DFT results

gas-phase dissociative ionization e⁻ + C5Me5H → C5Me5 + H⁺ + 2 e⁻, parent molecule: pentamethylcyclopentadiene by PBE0-D3(BJ)//ωB97X-D3(BJ) → 0 K thermochemical threshold energy 16.76 eV
gas-phase ion-pair formation e⁻ + i-C3F7OCH3 → CF3CF(O)CF3⁻ + CH3⁺ + e⁻, parent molecule: heptafluoroisopropyl methyl ether by r2SCAN-D4//ωB97X-D3(BJ) (remark: not checked against measurements) → 0 K thermochemical threshold energy 9.32 eV
dissociative (e,2e) reaction of gas-phase CH2(SiCl3)2 leading to neutral SiCl3CHSiCl3 and the H⁺ ion, parent molecule: bis(trichlorosilyl)methane by B2GP-PLYP-D3(BJ)//ωB97X-D3(BJ) (remark: not checked against measurements) → 0 K thermochemical threshold energy 17.77 eV
gas-phase dissociative electron attachment e⁻ + CuCp(OH) → Cu(OH) + Cp⁻ by B2GP-PLYP-D3(BJ)//ωB97X-D3(BJ) (remark: not checked against measurements; the double hybrid and the other functionals disagree) → 0 K thermochemical threshold energy -0.43 eV
dissociative electron ionisation of an isolated MoF(OH) molecule into Mo(OH)⁺, atomic fluorine and 2 outgoing electrons by B2GP-PLYP-D3(BJ)//ωB97X-D3(BJ) (remark: not checked against measurements) → 0 K thermochemical threshold energy 12.89 eV
the gas-phase dissociative ionization e⁻ + AlF3(thf) → AlF3⁺ + THF + 2 e⁻, thf: tetrahydrofuran by B2GP-PLYP-D3(BJ)//ωB97X-D3(BJ) (remark: not checked against measurements) → 0 K thermochemical threshold energy 16.09 eV
gas-phase dissociative electron attachment e⁻ + Al(C5Me5)Me2 → Al(C5Me5)Me⁻ (rearranged) + CH3 by PBE0-D3(BJ)//ωB97X-D3(BJ) (remark: not checked against measurements) → 0 K thermochemical threshold energy 2.41 eV
gas-phase ion-pair formation e⁻ + GeH3(SiMe3) → GeH3⁻ + SiMe3⁺ + e⁻ by PBE0-D3(BJ)//ωB97X-D3(BJ) (remark: not checked against measurements) → 0 K thermochemical threshold energy 7.83 eV
capture of a free electron by vapor-phase SnH2(OH) with dissociation to SnH2⁻ + OH by ωB97M-V//ωB97X-D3(BJ) (remark: not checked against measurements) → 0 K thermochemical threshold energy 1.58 eV
dissociative (e,2e) reaction of gas-phase YOCl leading to neutral YCl and the O⁺ ion by r2SCAN-D4//ωB97X-D3(BJ) (remark: not checked against measurements) → 0 K thermochemical threshold energy 20.82 eV
gas-phase dissociative electron attachment e⁻ + SnMe3(CH2Ph) → SnMe2(CH2Ph)⁻ + CH3 by r2SCAN-D4//ωB97X-D3(BJ) (remark: not checked against measurements) → 0 K thermochemical threshold energy 0.79 eV
gas-phase ion-pair formation e⁻ + AlCl2(Me-amd) → AlCl2⁻ + Me-amd⁺ (rearranged) + e⁻, Me-amd: N,N'-dimethylacetamidinato by r2SCAN-D4//ωB97X-D3(BJ) (remark: not checked against measurements) → 0 K thermochemical threshold energy 11.22 eV
dissociative (e,2e) reaction of gas-phase SnF2I leading to neutral SnF2 and the I⁺ ion by r2SCAN-D4//ωB97X-D3(BJ) (remark: not checked against measurements) → 0 K thermochemical threshold energy 11.13 eV
dissociative attachment process e + TiF2(NH3) → F + TiF(NH3)⁻ in the gas phase by B2GP-PLYP-D3(BJ)//ωB97X-D3(BJ) (remark: not checked against measurements; spin-contaminated) → 0 K thermochemical threshold energy 6.21 eV
the gas-phase dissociative ionization e⁻ + InH2(OiPr) → InH2 + OiPr⁺ (rearranged) + 2 e⁻ by ωB97M-V//ωB97X-D3(BJ) (remark: not checked against measurements) → 0 K thermochemical threshold energy 8.94 eV
gas-phase ion-pair formation e⁻ + InMe2(AsH3) → InMe(AsH3)⁺ + CH3⁻ + e⁻ by CCSD(T)//ωB97X-D3(BJ) (remark: not checked against measurements) → 0 K thermochemical threshold energy 8.03 eV
gas-phase dissociative ionization e⁻ + BCl2(OiPr) → BCl2⁺ + OiPr + 2 e⁻ by PBE0-D3(BJ)//ωB97X-D3(BJ) (remark: not checked against measurements) → 0 K thermochemical threshold energy 13.12 eV
dissociative attachment process e + ReH4 → H + ReH3⁻ in the gas phase by CCSD(T)//ωB97X-D3(BJ) (remark: not checked against measurements) → 0 K thermochemical threshold energy 1.37 eV
gas-phase reaction e + TeO2Cl2 → TeO2Cl⁺ + Cl + 2e with rearrangement of the fragment ion by ωB97M-V//ωB97X-D3(BJ) (remark: not checked against measurements) → 0 K thermochemical threshold energy 11.62 eV
gas-phase dissociative ionization e⁻ + MoO2(NEtMe) → MoO(NEtMe)⁺ + O + 2 e⁻ by B2GP-PLYP-D3(BJ)//ωB97X-D3(BJ) (remark: not checked against measurements) → 0 K thermochemical threshold energy 13.85 eV
gas-phase EI fragmentation pathway OCH2CF3 + e⁻ → [CF3]⁺ + HCHO + 2e⁻, parent molecule: 2,2,2-trifluoroethoxyl radical by ωB97M-V//ωB97X-D3(BJ) (remark: not checked against measurements) → 0 K thermochemical threshold energy 9.81 eV
dissociative (e,2e) reaction of gas-phase GeH2(CF3) leading to neutral GeH(CF3) and the H⁺ ion by ωB97M-V//ωB97X-D3(BJ) (remark: not checked against measurements) → 0 K thermochemical threshold energy 15.69 eV
gas-phase dissociative electron attachment e⁻ + TeH(NHMe) → Te(NHMe)⁻ + H by r2SCAN-D4//ωB97X-D3(BJ) (remark: not checked against measurements) → 0 K thermochemical threshold energy 0.97 eV
dissociative electron ionisation of an isolated SiBrI3 molecule into SiI3⁺, atomic bromine and 2 outgoing electrons by r2SCAN-D4//ωB97X-D3(BJ) (remark: not checked against measurements) → 0 K thermochemical threshold energy 10.76 eV